According to r2SCAN + T-matrix, an oxygen interstitial defect (O_i) in wurtzite aluminium nitride in P6_3mc (electrically neutral) (remark: not checked against measurements) has a lowest resonant phonon-scattering frequency (sharp or broad, from the scattering phase shifts) of 5.0 THz.

At the HSE06 (partly with r2SCAN force constants) + T-matrix level, copper incorporated on the carbon sublattice (Cu_C) in zinc-blende carborundum (charge state +2, 1 unpaired electron) (remark: not checked against measurements; the defect's scattering is probably a little low; a charged defect's resonance can depend on the cell's size; leaves out scattering by the defect's spin or reorientation; rough, as its electronic state depends on the k-points) shows a lowest resonant phonon-scattering frequency (sharp or broad, from the scattering phase shifts) of 2.5 THz.

According to HSE06 (partly with r2SCAN force constants) + T-matrix, iridium at a substitutional site (Ir_C) in cubic diamond (carbon) (in the q = -1 charge state) (remark: not checked against measurements; from a small supercell, whose images affect the defect strongly; the force constants are rough) has a lowest resonant phonon-scattering frequency (sharp or broad, from the scattering phase shifts) of 4.8 THz.